Computed values

Ni4HgSb (C2/m) / DFT (PBEsol) (remark: without LO-TO splitting) / maximum zone-center phonon frequency (no LO-TO splitting) 223 cm^-1
Ga3NPSb (P1) / SG4 / volume 18.8 Å3/atom
AgCuSb (F-43m) / DFT (LDA) / enthalpy of formation 0.25 eV/atom
HgInI (F-43m) / DFT (r2SCAN) / electron band mass 0.36 m_0